Calculated properties

crystal, symmetry, functional, result
SrCu2GeS4, "Pmn21, no. 31", r2SCAN meta-GGA, EFG tensor eigenvalue V_zz for Sr -5.62 ×10²¹ V/m²; EFG asymmetry parameter η at the Sr site 0.67; absolute value of the nuclear quadrupole coupling constant of strontium 41.5 MHz; position of the highest-frequency peak in the strontium NQR spectrum 6.65 MHz; EFG tensor eigenvalue V_zz for Cu 2.56 ×10²¹ V/m²; EFG asymmetry parameter η at the Cu site 0.37
Li2MnO2F, P-1, r²SCAN+U, EFG tensor eigenvalue V_zz for Mn 1.30 ×10²¹ V/m²; EFG asymmetry parameter η at the Mn site 0.57; absolute value of the nuclear quadrupole coupling constant of manganese 10.4 MHz; position of the highest-frequency peak in the manganese NQR spectrum 2.96 MHz; EFG tensor eigenvalue V_zz for F 0.98 ×10²¹ V/m²; EFG asymmetry parameter η at the F site 0.73
RbSmGeSe4, "P212121, no. 19", r²SCAN+rVV10, EFG tensor eigenvalue V_zz for Rb 2.96 ×10²¹ V/m²; EFG asymmetry parameter η at the Rb site 0.28; absolute value of the nuclear quadrupole coupling constant of rubidium 9.55 MHz; position of the highest-frequency peak in the rubidium NQR spectrum 4.84 MHz; EFG tensor eigenvalue V_zz for Ge -2.20 ×10²¹ V/m²; EFG asymmetry parameter η at the Ge site 0.85
K2AtBr, "R-3m, no. 166", r²SCAN+rVV10, EFG tensor eigenvalue V_zz for K 0.061 ×10²¹ V/m²; EFG asymmetry parameter η at the K site 0.00; absolute value of the nuclear quadrupole coupling constant of potassium 0.088 MHz; position of the highest-frequency peak in the potassium NQR spectrum 0.044 MHz; EFG tensor eigenvalue V_zz for At 10.4 ×10²¹ V/m²; EFG asymmetry parameter η at the At site 0.00
TlMnSbCl6, "P312, no. 149", r²SCAN+U+rVV10, EFG tensor eigenvalue V_zz for Sb 0.56 ×10²¹ V/m²; EFG asymmetry parameter η at the Sb site 0.02; absolute value of the nuclear quadrupole coupling constant of antimony 7.41 MHz; position of the highest-frequency peak in the antimony NQR spectrum 2.22 MHz; EFG tensor eigenvalue V_zz for Cl -8.45 ×10²¹ V/m²; EFG asymmetry parameter η at the Cl site 0.91
FeRh4Zn2Ga, "P4/mmm, no. 123", r2SCAN meta-GGA, EFG tensor eigenvalue V_zz for Fe -0.57 ×10²¹ V/m²; EFG asymmetry parameter η at the Fe site 0.00; EFG tensor eigenvalue V_zz for Rh 0.19 ×10²¹ V/m²; EFG asymmetry parameter η at the Rh site 0.82; EFG tensor eigenvalue V_zz for Ga 0.09 ×10²¹ V/m²; EFG asymmetry parameter η at the Ga site 0.00
Tl3Y2ScS6, "C2/m, no. 12", r²SCAN+rVV10, EFG tensor eigenvalue V_zz for Y 2.04 ×10²¹ V/m²; EFG asymmetry parameter η at the Y site 0.20; EFG tensor eigenvalue V_zz for Sc 0.38 ×10²¹ V/m²; EFG asymmetry parameter η at the Sc site 0.38; absolute value of the nuclear quadrupole coupling constant of scandium 2.04 MHz; position of the highest-frequency peak in the scandium NQR spectrum 0.432 MHz
Sc3Zr3FeTe2, "P-62m, no. 189", r2SCAN meta-GGA, EFG tensor eigenvalue V_zz for Sc -3.63 ×10²¹ V/m²; EFG asymmetry parameter η at the Sc site 0.47; absolute value of the nuclear quadrupole coupling constant of scandium 19.3 MHz; position of the highest-frequency peak in the scandium NQR spectrum 4.04 MHz; EFG tensor eigenvalue V_zz for Zr -5.15 ×10²¹ V/m²; EFG asymmetry parameter η at the Zr site 0.31
Ag(O2)F, "P21, no. 4", r²SCAN+rVV10, EFG tensor eigenvalue V_zz for Ag -6.22 ×10²¹ V/m²; EFG asymmetry parameter η at the Ag site 0.89; EFG tensor eigenvalue V_zz for F -7.68 ×10²¹ V/m²; EFG asymmetry parameter η at the F site 0.69
Rb2NaNbSe4, "Fddd, no. 70", r²SCAN+rVV10, EFG tensor eigenvalue V_zz for Rb 2.67 ×10²¹ V/m²; EFG asymmetry parameter η at the Rb site 0.88; absolute value of the nuclear quadrupole coupling constant of rubidium 8.63 MHz; position of the highest-frequency peak in the rubidium NQR spectrum 4.84 MHz; EFG tensor eigenvalue V_zz for Na -1.08 ×10²¹ V/m²; EFG asymmetry parameter η at the Na site 0.10
La3VO5(OH)3, "P21/m, no. 11", r²SCAN+U, EFG tensor eigenvalue V_zz for V 11.5 ×10²¹ V/m²; EFG asymmetry parameter η at the V site 0.06; absolute value of the nuclear quadrupole coupling constant of vanadium 14.4 MHz; position of the highest-frequency peak in the vanadium NQR spectrum 3.09 MHz
MnFe, "Pmmn, no. 59", r2SCAN meta-GGA, EFG tensor eigenvalue V_zz for Mn -1.11 ×10²¹ V/m²; EFG asymmetry parameter η at the Mn site 0.57; absolute value of the nuclear quadrupole coupling constant of manganese 8.83 MHz; position of the highest-frequency peak in the manganese NQR spectrum 2.51 MHz; EFG tensor eigenvalue V_zz for Fe 4.23 ×10²¹ V/m²; EFG asymmetry parameter η at the Fe site 0.37
YAgAl2, Cmcm, r2SCAN meta-GGA, EFG tensor eigenvalue V_zz for Y 1.32 ×10²¹ V/m²; EFG asymmetry parameter η at the Y site 0.22; EFG tensor eigenvalue V_zz for Ag 2.78 ×10²¹ V/m²; EFG asymmetry parameter η at the Ag site 0.99; EFG tensor eigenvalue V_zz for Al 0.94 ×10²¹ V/m²; EFG asymmetry parameter η at the Al site 0.52
2H-AgInO2, "P63/mmc, no. 194", r2SCAN meta-GGA, EFG tensor eigenvalue V_zz for O 2.67 ×10²¹ V/m²; EFG asymmetry parameter η at the O site 0.00; absolute value of the nuclear quadrupole coupling constant of oxygen 1.65 MHz; position of the highest-frequency peak in the oxygen NQR spectrum 0.496 MHz
YCo2Si2, "I4/mmm, no. 139", r2SCAN meta-GGA, EFG tensor eigenvalue V_zz for Si 2.15 ×10²¹ V/m²; EFG asymmetry parameter η at the Si site 0.00
SrRhSi, P4/nmm, r²SCAN+rVV10, EFG tensor eigenvalue V_zz for Si 0.62 ×10²¹ V/m²; EFG asymmetry parameter η at the Si site 0.00